Crystal & Space group & Case & Method & Remark & Result \\
\hline
In6Ba4O13 & Iba2 & hole carriers & HSE06 + spin-orbit coupling & - & Seebeck coefficient at 300 K (doping 1e+18 per cm³) 495 μV/K; Seebeck coefficient at 300 K (doping 1e+19 per cm³) 297 μV/K; Seebeck coefficient at 300 K (doping 1e+20 per cm³) 105 μV/K; Seebeck coefficient at 300 K (doping 1e+21 per cm³) 13 μV/K \\
magnesite (MgCO3) & R-3c & electrons & r2SCAN + spin-orbit coupling & - & Seebeck coefficient at 300 K (doping 1e+18 per cm³) -581 μV/K; Seebeck coefficient at 300 K (doping 1e+19 per cm³) -383 μV/K; Seebeck coefficient at 300 K (doping 1e+20 per cm³) -194 μV/K; Seebeck coefficient at 300 K (doping 1e+21 per cm³) -61 μV/K \\
ZnAl10O16 & R3m & electrons & HSE06 + spin-orbit coupling & - & Seebeck coefficient at 300 K (doping 1e+18 per cm³) -375 μV/K; Seebeck coefficient at 300 K (doping 1e+19 per cm³) -187 μV/K; Seebeck coefficient at 300 K (doping 1e+20 per cm³) -55 μV/K \\
Sr2ZnTe2F2 & P-4m2 & electrons & HSE06 + spin-orbit coupling & - & Seebeck coefficient at 300 K (doping 1e+18 per cm³) -327 μV/K; Seebeck coefficient at 300 K (doping 1e+19 per cm³) -148 μV/K; Seebeck coefficient at 300 K (doping 1e+20 per cm³) -50 μV/K; Seebeck coefficient at 300 K (doping 1e+21 per cm³) -66 μV/K \\
HgTl2GeTe4 & I-42m & negative charge carriers (e⁻) & r2SCAN + spin-orbit coupling & The undoped crystal's own electrons and holes change the coefficient by 10 μV/K or more up to 10¹⁸ per cm³ at 300 K, up to 10¹⁹ at 600 K and up to 10²⁰ at 900 K, and the second set's often at heavier doping and lower temperature too. Those values hang on the gap, and on giving electrons and holes the same relaxation time. r2SCAN usually makes a gap too narrow. HSE06 gives these bands a gap of 0.32 eV & Seebeck coefficient at 300 K (doping 1e+18 per cm³) -227 μV/K; Seebeck coefficient at 300 K (doping 1e+19 per cm³) -177 μV/K; Seebeck coefficient at 300 K (doping 1e+20 per cm³) -60 μV/K; Seebeck coefficient at 300 K (doping 1e+21 per cm³) -33 μV/K \\
pyrochlore Zr2Y2O7 & - & hole carriers & r2SCAN + spin-orbit coupling & - & Seebeck coefficient at 300 K (doping 1e+18 per cm³) 739 μV/K; Seebeck coefficient at 300 K (doping 1e+19 per cm³) 540 μV/K; Seebeck coefficient at 300 K (doping 1e+20 per cm³) 345 μV/K; Seebeck coefficient at 300 K (doping 1e+21 per cm³) 164 μV/K \\
B2 BaS & - & negative charge carriers (e⁻) & r2SCAN + spin-orbit coupling & - & Seebeck coefficient at 300 K (doping 1e+18 per cm³) -473 μV/K; Seebeck coefficient at 300 K (doping 1e+19 per cm³) -277 μV/K; Seebeck coefficient at 300 K (doping 1e+20 per cm³) -108 μV/K; Seebeck coefficient at 300 K (doping 1e+21 per cm³) -28 μV/K \\
Ta2CdBa3O9 & P-3m1 & negative charge carriers (e⁻) & HSE06 + spin-orbit coupling & - & Seebeck coefficient at 300 K (doping 1e+18 per cm³) -515 μV/K; Seebeck coefficient at 300 K (doping 1e+19 per cm³) -320 μV/K; Seebeck coefficient at 300 K (doping 1e+20 per cm³) -149 μV/K; Seebeck coefficient at 300 K (doping 1e+21 per cm³) -77 μV/K \\
Ca3TeS2 & P-3m1 & hole carriers & r2SCAN + spin-orbit coupling & - & Seebeck coefficient at 300 K (doping 1e+18 per cm³) 447 μV/K; Seebeck coefficient at 300 K (doping 1e+19 per cm³) 255 μV/K; Seebeck coefficient at 300 K (doping 1e+20 per cm³) 92 μV/K; Seebeck coefficient at 300 K (doping 1e+21 per cm³) 20 μV/K \\
CuHfGe & I4/mmm & negative charge carriers (e⁻) & HSE06 + spin-orbit coupling & - & Seebeck coefficient at 300 K (doping 1e+18 per cm³) -2 μV/K; Seebeck coefficient at 300 K (doping 1e+19 per cm³) -2 μV/K; Seebeck coefficient at 300 K (doping 1e+20 per cm³) -2 μV/K; Seebeck coefficient at 300 K (doping 1e+21 per cm³) -1 μV/K \\
HgAg2SiO4 & Fmm2 & hole carriers & r2SCAN + spin-orbit coupling & The undoped crystal's own electrons and holes change the coefficient by 10 μV/K or more up to 10²⁰ per cm³ at 300 K, up to 10²¹ at 600 K and up to 10²¹ at 900 K, and the second set's often at heavier doping and lower temperature too. Those values, of which some even have their sign reversed, hang on the gap, and on giving electrons and holes the same relaxation time. r2SCAN usually makes a gap too narrow. HSE06 gives these bands a gap of 1.09 eV & Seebeck coefficient at 300 K (doping 1e+18 per cm³) -83 μV/K; Seebeck coefficient at 300 K (doping 1e+19 per cm³) -19 μV/K; Seebeck coefficient at 300 K (doping 1e+20 per cm³) 231 μV/K; Seebeck coefficient at 300 K (doping 1e+21 per cm³) 116 μV/K \\
ZnSrCl4 & I41/a & negative charge carriers (e⁻) & HSE06 + spin-orbit coupling & - & Seebeck coefficient at 300 K (doping 1e+18 per cm³) -377 μV/K; Seebeck coefficient at 300 K (doping 1e+19 per cm³) -189 μV/K; Seebeck coefficient at 300 K (doping 1e+20 per cm³) -57 μV/K; Seebeck coefficient at 300 K (doping 1e+21 per cm³) -51 μV/K \\
ordered CdTe0.8Se0.2 & P3m1 & negative charge carriers (e⁻) & HSE06 + spin-orbit coupling & - & Seebeck coefficient at 300 K (doping 1e+18 per cm³) -236 μV/K; Seebeck coefficient at 300 K (doping 1e+19 per cm³) -82 μV/K; Seebeck coefficient at 300 K (doping 1e+20 per cm³) -17 μV/K \\
Mg2ZnN2 & C2/m & electrons & HSE06 + spin-orbit coupling & - & Seebeck coefficient at 300 K (doping 1e+18 per cm³) -308 μV/K; Seebeck coefficient at 300 K (doping 1e+19 per cm³) -132 μV/K; Seebeck coefficient at 300 K (doping 1e+20 per cm³) -36 μV/K \\
Y4O4S3 & Amm2 & holes & HSE06 + spin-orbit coupling & - & Seebeck coefficient at 300 K (doping 1e+18 per cm³) 514 μV/K; Seebeck coefficient at 300 K (doping 1e+19 per cm³) 318 μV/K; Seebeck coefficient at 300 K (doping 1e+20 per cm³) 143 μV/K; Seebeck coefficient at 300 K (doping 1e+21 per cm³) 31 μV/K \\
ordered Sr0.5Ca0.5O2 & C2/m & negative charge carriers (e⁻) & HSE06 + spin-orbit coupling & - & Seebeck coefficient at 300 K (doping 1e+18 per cm³) -607 μV/K; Seebeck coefficient at 300 K (doping 1e+19 per cm³) -409 μV/K; Seebeck coefficient at 300 K (doping 1e+20 per cm³) -220 μV/K; Seebeck coefficient at 300 K (doping 1e+21 per cm³) -66 μV/K \\
Mg3Ti2O7 & Cmc21 & electrons & HSE06 + spin-orbit coupling & - & Seebeck coefficient at 300 K (doping 1e+18 per cm³) -665 μV/K; Seebeck coefficient at 300 K (doping 1e+19 per cm³) -467 μV/K; Seebeck coefficient at 300 K (doping 1e+20 per cm³) -275 μV/K; Seebeck coefficient at 300 K (doping 1e+21 per cm³) -124 μV/K \\
AgC5O3NH4S & C2 & hole carriers & r2SCAN + spin-orbit coupling & The holes are so heavy that they may hop rather than move in bands, which the calculation assumes & Seebeck coefficient at 300 K (doping 1e+18 per cm³) 717 μV/K; Seebeck coefficient at 300 K (doping 1e+19 per cm³) 518 μV/K; Seebeck coefficient at 300 K (doping 1e+20 per cm³) 320 μV/K; Seebeck coefficient at 300 K (doping 1e+21 per cm³) 124 μV/K \\
AuY3O6 & P-1 & hole carriers & r2SCAN + spin-orbit coupling & - & Seebeck coefficient at 300 K (doping 1e+18 per cm³) 630 μV/K; Seebeck coefficient at 300 K (doping 1e+19 per cm³) 433 μV/K; Seebeck coefficient at 300 K (doping 1e+20 per cm³) 249 μV/K; Seebeck coefficient at 300 K (doping 1e+21 per cm³) 112 μV/K \\
ZrGeTeSe3 & Cmc21 & negative charge carriers (e⁻) & r2SCAN + spin-orbit coupling & The undoped crystal's own electrons and holes change the coefficient by 10 μV/K or more up to 10¹⁸ per cm³ at 600 K and up to 10¹⁹ at 900 K, and the second set's often at heavier doping and lower temperature too. Those values hang on the gap, and on giving electrons and holes the same relaxation time. r2SCAN usually makes a gap too narrow. HSE06 gives these bands a gap of 0.86 eV & Seebeck coefficient at 300 K (doping 1e+18 per cm³) -491 μV/K; Seebeck coefficient at 300 K (doping 1e+19 per cm³) -296 μV/K; Seebeck coefficient at 300 K (doping 1e+20 per cm³) -133 μV/K; Seebeck coefficient at 300 K (doping 1e+21 per cm³) -31 μV/K \\
NaLaTiO4 & P4/nmm & electrons & r2SCAN + spin-orbit coupling & - & Seebeck coefficient at 300 K (doping 1e+18 per cm³) -567 μV/K; Seebeck coefficient at 300 K (doping 1e+19 per cm³) -369 μV/K; Seebeck coefficient at 300 K (doping 1e+20 per cm³) -172 μV/K; Seebeck coefficient at 300 K (doping 1e+21 per cm³) -28 μV/K \\
CaPb3 & Pm-3m & holes & HSE06 + spin-orbit coupling & - & Seebeck coefficient at 300 K (doping 1e+18 per cm³) -13 μV/K; Seebeck coefficient at 300 K (doping 1e+19 per cm³) -13 μV/K; Seebeck coefficient at 300 K (doping 1e+20 per cm³) -13 μV/K; Seebeck coefficient at 300 K (doping 1e+21 per cm³) 3 μV/K \\
SnRbIO6 & P6322 & hole carriers & HSE06 + spin-orbit coupling & The holes are so heavy that they may hop rather than move in bands, which the calculation assumes & Seebeck coefficient at 300 K (doping 1e+18 per cm³) 714 μV/K; Seebeck coefficient at 300 K (doping 1e+19 per cm³) 516 μV/K; Seebeck coefficient at 300 K (doping 1e+20 per cm³) 320 μV/K; Seebeck coefficient at 300 K (doping 1e+21 per cm³) 137 μV/K \\
NdNaS2 & R-3m & hole carriers & HSE06 & - & Seebeck coefficient at 300 K (doping 1e+18 per cm³) 648 μV/K; Seebeck coefficient at 300 K (doping 1e+19 per cm³) 450 μV/K; Seebeck coefficient at 300 K (doping 1e+20 per cm³) 254 μV/K; Seebeck coefficient at 300 K (doping 1e+21 per cm³) 88 μV/K \\